{"formula": "ScInO3", "sg": "R3c", "case": "at 9 GPa", "xc": "DFT (PBEsol)", "static permittivity": 14.7}
{"formula": "cubic Ti₂BiKO₆", "sg": "Fm3̄m, no. 225", "case": "under an applied pressure of 8 GPa", "xc": "DFT (r2SCAN)", "remark": "doubtful", "hole mass (harmonic mean over directions) [m_e]": 1.376}